First-principles data

[HSE06 hybrid DFT] quartz (O2Si) (P3_221), interstitial hydrogen atom, charge 0, spin 1/2, about C2 symmetry, nucleus: O with 2 Si at 1.61 to 1.62 Å, 2.42 Å from the atom with the most spin, mean of 2 alike (remark: this charge is never the stable one): net p spin on the atom (in its PAW sphere) = 0.020 electrons